First-principles data

interstitial O near the a-Al2O3/a-InGaZnO4 interface, 3.0 Å into the amorphous InGaZnO4 from interface 2, bonded to 1 In + 1 O + 1 Zn at charge 0, bonded to 1 Al + 2 In + 1 Zn at charge -2, Fermi level at the VBM of amorphous InGaZnO4, against O2 molecules by r2SCAN (remark: one site in one model; not checked against measurements) => E_f (q = 0) 1.02 eV
HF2⁻ attack on a Si(OH)3-Ge(SiH3)3 cluster representing SiGe with Si–Ge bond rupture in aqueous medium, 3 extra explicit H2O, [etchant] = 1 M, associative pathway by LC-ωPBE-D3(BJ)/SMD//B3LYP-D4 (remark: this method missed its lab check) => ΔG of the reactant complex vs. separated reactants (25 °C) 14.4 kJ/mol, Gibbs energy of activation for TS1 measured from the separated reactants (Si-F formation and H transfer, 25 °C) 55.4 kJ/mol, ΔG(INT1, adduct) at 25 °C relative to separated reactants 30.3 kJ/mol, free energy of intermediate 2, with the bond cleaved and a new group on the centre, relative to the isolated reactants at 25 °C 11.3 kJ/mol, Gibbs free energy of TS3 (H transfer) relative to the separated reactants at 25 °C 29.4 kJ/mol, Gibbs energy ΔG of the post-reactive complex relative to the reactants at infinite separation (25 °C) -74.9 kJ/mol
Ru(10-11) with one top-layer Ru atom replaced by Sb by rev-vdW-DF2 => perpendicular height of antimony measured from the outermost atoms of the clean surface 0.44 Å, Sb off-centering distance 0.46 Å, Sb–Ru nearest-neighbour distance 2.72 Å, q_Bader(Sb) 0.20 e, maximum atomic displacement d_max in the host 0.09 Å
16-formula-unit rock-salt MgO supercell with 4 Al_Mg and 2 V_Mg, lowest-energy ordering found, stress-free, C2/m symmetry, pseudocubic a ≤ b ≤ c, single-domain clamped crystal at 0 K by r²SCAN+rVV10 with PBEsol's Born charges and ε∞ (remark: not checked against measurements; r2SCAN+rVV10 misses the rise in permittivity seen in real (Be,Mg)O films) => large-signal ε_r (E ∥ a, ±1 MV/cm) 29.1, ΔP_a at E = 1 MV/cm 2.49 μC cm⁻², energy stored per unit volume at 1 MV/cm in the a direction 1.21 J/cm³
Y2O3(111) (bixbyite, hydroxylated, 3.1 bridging OH/nm²), band of the antisymmetric Mo-O stretch of O bonded to Mo and Y (2 modes per cell) at the reacting site after the step O-H* + MoO2Cl2 → O-MoO2Cl* + HCl, 1.9 nm² supercell by r²SCAN+rVV10 (remark: such values missed their lab check in r2SCAN+rVV10; the product may have lower forms) => harmonic frequency ω of the band's lowest-frequency mode 904 cm-1, max. harmonic freq. in the band 918 cm-1, harmonic frequency ω seen with the IR field perpendicular to the surface plane 917 cm-1, infrared absorption wavenumber (harmonic approx., in-plane field) 910 cm-1
gas-phase oxidative addition Ru(Me-amd)2(CO) + N2H4 → Ru(Me-amd)2(NH2)2(CO), Me-amd: N,N'-dimethylacetamidinate by ωB97X-D3(BJ) (remark: a species has a lower, rearranged form) => Hirshfeld charge at the Ru center of the product 0.58 e
amorphous In2O3 (a-In2O3), O atom (bonded to 4 In; 3.57 Å from the defect) at interstitial H (charge -1; as a hydroxyl; nearest metals In at 2.5 Å, In at 2.6 Å, In at 2.8 Å, In at 2.9 Å and In at 3.0 Å) by HSE06 on r²SCAN geometries (remark: such values missed their lab check; a learned potential made the glass; it may ionize in a larger cell; metals trap two of the electrons, and in HSE06 such forms are almost never as stable as charge +1; includes a lasting rearrangement of the glass) => oxygen-17 quadrupolar coupling C_Q 1.18 MHz
(-111)-oriented monoclinic HfO2 after surface hydroxylation (2.3 × 10¹⁴ terminal and 2.3 × 10¹⁴ bridging OH groups/cm²), surface O atom (bonded to Hf, and to Hf of the adsorbate; accepting an H bond from O; level with the adsorbate-free surface's top heavy atom) beside the adsorbed product of the step O-Hf(NEtMe)3* + O → O-Hf(NEtMe)2(NMeCHMe)* + OH (earlier: Hf(NEtMe)4 binds at O-H and loses NEtMe as HNEtMe), adsorbate coverage of 0.76 per nm² by PBEsol ΔSCF on r²SCAN+rVV10 geometries (remark: its lab check passed, but had no case like this; the product may have lower forms) => O 1s core-level binding energy (CLBE, from the surface's pre-adsorption vacuum level, aligned to one measured peak) 535.11 eV, E_B(O 1s) − E_B(substrate O 1s) -0.24 eV
Mo (Im-3m), solute Sb on the (110) surface, unreconstructed, with the step along [1-11], on the vicinal (5 4 -1) surface with terraces 11.5 Å wide, one Sb per 8.1 Å of step, with Sb in place of a step-edge Mo atom by PBEsol => height h above the ideal (unrelaxed) step edge 0.23 Å, signed horizontal distance from the ideal, unrelaxed step edge (downhill positive) 0.09 Å, minimum Sb-Mo distance 2.75 Å
Al diffusion along the Σ11 (332)[1-10] symmetric tilt grain boundary in fcc Cu by RPBE (remark: the same calculation in r2SCAN missed its lab check; may depend on the cell's width) => activation energy difference relative to bulk diffusion, along the easiest direction -0.60 eV, minimum Q_gb plus segregation energy, relative to lattice diffusion -0.67 eV
reaction Rh(C2H4)2(acac)* → Rh(CH3C(O)CHC(CH2)O)(C2H4)2* + H* on Rh(211) precovered with 1.7 acac per nm², 1.78 nm² cell, acac: acetylacetonate by rev-vdW-DF2 (remark: this method missed its lab check on clean surfaces' barriers; it binds differently on the clean surface) => transition-state energy relative to that on the clean surface, both referenced to the gas phase 1.64 eV
hydroxylated wurtzite ZnO(0001), with 5.6 bridging OH per nm², recoil ejection of Zn from the surface, kick along the outward normal to the Zn atom, which has 4 Zn-O bonds to the surface and lies 2.37 Å below the highest atom, 1.08 nm² cell at 0 K, one trajectory after a recoil of 12.24 eV, the departing fragment being the kicked atoms with any ligands that hung on them, less any that have broken away by r²SCAN molecular dynamics => force opposing the fragment's departure at 91.23 fs -1.20 eV/Å, force opposing the fragment's departure at 109.23 fs 1.11 eV/Å, force opposing the fragment's departure at 127.23 fs 1.38 eV/Å
alpha-Al2O3 (R-3c), Mg on Al's site next to interstitial H, net spin 0 μB at charge 0 and 1 μB at charge -1, in a metastable form at charge 0 by DD-r²SCAN (remark: one charge is never the lowest (negative U)) => ΔQ (0/-1) 2.23 amu^½ Å, maximum displacement of any atom between the q = 0 and q = -1 geometries 1.03 Å
gaseous ZrH(iPr)3, name: hydridotriisopropylzirconium by G0W0@ωB97X-D3(BJ)//ωB97X-D3(BJ) (remark: not checked against measurements) => binding energy of the occupied level numbered 1 from the HOMO, degenerate sets counted once 8.0 eV, binding energy of the occupied level numbered 2 from the HOMO, degenerate sets counted once 8.4 eV, binding energy of the occupied level numbered 3 from the HOMO, degenerate sets counted once 9.1 eV, binding energy of the occupied level numbered 4 from the HOMO, degenerate sets counted once 11.8 eV, binding energy of the occupied level numbered 5 from the HOMO, degenerate sets counted once 12.1 eV, binding energy of the occupied level numbered 6 from the HOMO, degenerate sets counted once 12.4 eV
gaseous TiCp(OMe)3, name: (cyclopentadienyl)trimethoxotitanium by G0W0@ωB97X-D3(BJ)//ωB97X-D3(BJ) (remark: not checked against measurements) => binding energy of the occupied level numbered 1 from the HOMO, degenerate sets counted once 8.8 eV, binding energy of the occupied level numbered 2 from the HOMO, degenerate sets counted once 9.0 eV, binding energy of the occupied level numbered 3 from the HOMO, degenerate sets counted once 9.7 eV, binding energy of the occupied level numbered 4 from the HOMO, degenerate sets counted once 10.1 eV, binding energy of the occupied level numbered 5 from the HOMO, degenerate sets counted once 10.7 eV, binding energy of the occupied level numbered 6 from the HOMO, degenerate sets counted once 11.0 eV
HfZrO4 (Pc), Ga on Hf's site next to N on O's site, polar orthorhombic phase, Hf and Zr in alternate (001) planes, charge +3, spin 1/2, on the O site with 1 Hf and 2 Zr at a mean 2.11 Å, about C1 symmetry, nucleus: O with 1 N at 1.30 Å, 1 Zr at 2.20 Å and 1 Hf at 2.42 Å, 1.3 Å from the atom with the most spin by r²SCAN on HSE06 geometries => ¹⁷O quadrupole coupling constant -11.3 MHz, site spin magnetisation (Voronoi-cell integration) 0.254 electrons
gaseous F2, name: fluorine by binary-encounter-Bethe (BEB) theory on G0W0 levels//ωB97X-D3(BJ) (remark: this method missed its lab check) => maximum of the total ionization cross section σ_ion(E) for electron collisions 2.62 Å²
amorphous 1:2:1 indium-gallium-zinc oxide, O atom (bonded to 3 In and 1 Zn; 3.30 Å from the defect) at an O vacancy with one H 2.3 Å away (charge -1; as H on metal; the missing O was bonded to 1 In, 2 Ga and 1 Zn; the metals nearest to the vacant site are Ga at 1.6 Å, In at 1.7 Å, Ga at 2.5 Å, Zn at 2.6 Å and In at 3.7 Å) by r2SCAN (remark: such values missed their lab check; a learned potential made the glass; metals trap two of the electrons, and in HSE06 such forms are almost never as stable as charge +1) => oxygen-17 quadrupolar coupling C_Q -3.30 MHz, EFG tensor asymmetry 0.11
zinc-blende GaP (F-43m), N on P's site next to S on P's site, charge 0, spin 1/2, about Cs symmetry, nucleus: Ga with 4 P at 2.36 to 2.37 Å, 7.33 Å from the atom with the most spin by r²SCAN on HSE06 geometries (remark: this charge is never the stable one) => site spin magnetisation (Voronoi-cell integration) 0.014 electrons
amorphous 2:1:3 indium-gallium-zinc oxide, O atom (bonded to 2 In and 2 Zn; 2.33 Å from the defect) at an O vacancy holding one H (charge -1; as H on metal; the missing O was bonded to 2 In and 2 Zn; nearest metals Zn at 1.7 Å, In at 1.8 Å, Zn at 2.0 Å, In at 2.4 Å and In at 3.5 Å) by LAK on r²SCAN geometries (remark: such values missed their lab check; a learned potential made the glass; it may ionize in a larger cell; metals trap two of the electrons, and in HSE06 such forms are almost never as stable as charge +1) => oxygen-17 quadrupolar coupling C_Q 2.29 MHz
gaseous Co(CO)(NO)(py), name: carbonyl(nitrosyl)(pyridine)cobalt by binary-encounter-Bethe (BEB) theory on G0W0 levels//ωB97X-D3(BJ) (remark: not checked against measurements; spin-contaminated) => total electron impact ionisation cross-section at 50 eV 21.4 Å², total electron impact ionisation cross-section at 70 eV 23.5 Å², total electron impact ionisation cross-section at 100 eV 23.7 Å², total electron impact ionisation cross-section at 200 eV 20.2 Å², total electron impact ionisation cross-section at 500 eV 12.7 Å², total electron impact ionisation cross-section at 1000 eV 7.92 Å²
alpha-cristobalite SiO2 (101) surface carrying 4.9 × 10¹⁴ single silanols/cm², band of the Si-O stretch of OH bonded to Si (mixed with the bend of OH bonded to Si; motion of the slab's own bonds; 7 modes per cell) at the reacting site after the step O-MoOCl3* + NH3 → O-MoOCl2(NH2)* + HCl (earlier: MoOCl4 binds at O-H and loses Cl as HCl), 1.6 nm² supercell by r²SCAN+rVV10 (remark: such values missed their lab check in r2SCAN+rVV10; the product may have lower forms) => harmonic frequency ω of the band's lowest-frequency mode 885 cm-1, max. harmonic freq. in the band 963 cm-1, harmonic frequency ω seen with the IR field perpendicular to the surface plane 925 cm-1, infrared absorption wavenumber (harmonic approx., in-plane field) 907 cm-1
c-BN, antimony interstitial migration, path: the lowest for long-range travel, charge +3 by HSE06 (remark: depends on the cell's size; not checked against measurements) => migration energy barrier 6.53 eV
substitutional Fe on the Ga site near the interface of SiO2 on the polar faces of GaN, at a depth of 3.2 Å in GaN, measured from interface 1 between its Ga face (0001) and SiO2 by TASK (remark: one site in one model; one charge is only metastable) => +1/0 CTL relative to the GaN VBM -0.24 eV
C on O's site with added F near the interface of amorphous HfO2 on amorphous InGaZnO4, 6.1 Å into the amorphous InGaZnO4 from interface 1 by r2SCAN (remark: one site in one model; includes a wider rearrangement of the stack; an unsure charge correction; not checked against measurements) => energy required to remove the F atom to a free neutral atom at fixed defect charge +4 2.00 eV, E_bind of F (isolated-atom reference, positive = stable against loss of the atom), E_F at the amorphous InGaZnO4 VBM 3.39 eV, E_b(F) at E_F = midgap of a-InGaZnO4 (vs. free F atom, E_b > 0 means bound) 4.14 eV, binding energy with respect to atomic F (positive = exothermic binding) at E_F = E_C of amorphous InGaZnO4 4.90 eV
an O vacancy in amorphous Ga-Sn oxide (Ga:Sn = 1:1), mean over 5 sites with 1 Ga + 2 Sn around the O site by HSE06 (remark: a learned potential made the glass; not checked against measurements; the RPA puts such levels lower in energy; some of its traps are shallow in r2SCAN, and may ionise in a larger cell; at some sites another trap is over 1 eV lower) => E_CBM - E(2+/0) 0.22 eV, thermodynamic transition level ε(+2/0) measured downwards from the CBM, after any downhill hop in each charge state 0.13 eV, +2/0 transition level below the conduction band, with both charges kept at one site 0.45 eV
AlN(0001) with OH (θ = 3/4) and H2O (θ = 1/4) coadsorbed on separate top-layer Al atoms, C atom (in C8H26HfN4; bonded to 3 H and N; one of 8 alike) of reacted Hf(NMe2)4 (turned into C8H26HfN4 (with H2 from the slab, on O)), adsorbate coverage of 1.00 per nm² by r²SCAN on r²SCAN+rVV10 geometries (remark: the slab has an unscreened polarization field; the surface is metastable, as it has a lower form; other products may be lower) => ground-state partial charge on C from Bader analysis 0.39 e, net Bader charge of the core-ionized carbon atom, core-hole charge included -0.75 e, number of electrons gained by the adsorbate on core-hole formation from Bader analysis, which overestimates the charge transfer 0.13, range of initial-state C 1s core-level shifts among like atoms (max − min) 0.52 eV
a single Ta adatom at an A step (with a square microfacet) of Hf(0001) by PBEsol (remark: functionals disagree on its spin) => energy at the lower step edge relative to the terrace -1.377 eV
GaAs (F-43m, cubic), As-site O at the As core of the 90° Lomer dislocation, Burgers vector 1/2⟨110⟩, line along ⟨110⟩, glide plane (001), core structure: 5/7 ring, one defect per 16.0 Å of line by HSE06 on r²SCAN geometries (remark: not checked against measurements; the crystal between the cell's cores is strongly sheared) => equilibrium charge state q at the dislocation core for E_F = E_VBM + 47% of E_g 1 e, most stable charge state in the bulk with the Fermi level 47% of the way up the gap 1 e, (+1/-1) transition level above the bulk valence band maximum for the defect in bulk material 0.97 eV
(CH3)3CNH2* → CH3C(CH2)(CH3)NH2* + H* on Ir(111) already carrying 6.8 × 10¹⁴ Cl adatoms/cm², 1.03 nm² surface supercell by harmonic transition-state theory on rev-vdW-DF2 (remark: this method missed its lab check on clean surfaces' barriers; may be too fast, as any rise to the separated fragments isn't counted) => log10 k_fwd (s⁻¹) at 200 °C 6.9, log10 k_fwd (s⁻¹) at 300 °C 7.8, log10 k_fwd (s⁻¹) at 400 °C 8.5
Ge, fluorine–gallium complex (F_i–Ga_Ge), measured lattice, 0 charge state, C1 (approximately Cs) symmetry by PBEsol => F-Ge bond distance at the defect in the 64-site cell with one k-point 1.885 Å
initially bare ZrN(100), after adsorbing 19.1 O per nm², reaction 1/2 O2(g) → O(surface), 0.84 nm² cell by RPBE//r²SCAN+rVV10 (remark: not checked against measurements; a rebuilt layer, which a real surface needn't reach; the slab may be too thin) => mean reaction energy between zero coverage and this coverage -3.04 eV, incremental reaction energy, averaged from 14.3 per nm² up to this coverage -2.45 eV